Calculations on the C atom at the [1-210]-axis symmetric tilt grain boundary on the (20-21) plane of hcp Ru (one solute atom per 0.72 nm²) with r2SCAN (remark: not checked against measurements; the host has moments that may be an artifact) yield a segregation energy of the interstitial solute to the free surface, referenced to an interstitial site in bulk Ru, most favourable site on either fracture surface (negative favours segregation) of -2.15 eV.
Calculations on O at the coincidence-lattice interface of Ru(0001) on Ti(0001) (one solute atom per 1.01 nm², matched at 16:13 surface cells, rotated by 13.9°, Ti strained by 2.2% and 2.2%) with r2SCAN (remark: not checked against measurements; an idealized interface, with no sites tried inside the Ti; a lower structure may exist; the conductor would break within itself first) yield a free surface segregation energy, bulk Ru interstitial site → Ru fracture surface (negative when surface-bound) of -4.36 eV.